compound & symmetry & case & theory & result \\
\hline
LiCa2AgBr6 & R3, #146 & +4.5% uniaxial strain along [1-100] & GLLB-SC & calculated band gap 5.57 eV \\
SrCaNCl & P6_3mc, #186 & - & r2SCAN+D4 & calculated band gap 2.56 eV \\
InAl6P7 & R3m, #160 & - & r²SCAN & hole mass (harmonic mean over directions) 0.413 m_e; shear modulus (Hill average) 48.33 GPa; Young's modulus (Hill average) 122.3 GPa; elastic constant C11 160.0 GPa; elastic constant C12 54.50 GPa \\
TiTaB2 & Amm2, #38 & - & GGA-PBEsol & resistivity at 300 K 11.7 μΩ cm \\